{"compound": "polar Pca2₁ phase of HfO₂ with 6.25 cat.% La and 6.25 cat.% Ta", "system": "(001) film, 0% biaxial strain, Hf₂₈La₂Ta₂O₆₄ SQS cell, homogeneous polarization switching with polar and spacer layers interchanged", "method": "LDA", "remark": "not checked against measurements", "switching barrier [meV per formula unit]": 54.0, "energy of the reversed state relative to the start, with the dopants left in place [meV per formula unit]": -3.3, "spontaneous polarization (half the charge switched along c) [μC/cm²]": 54.5}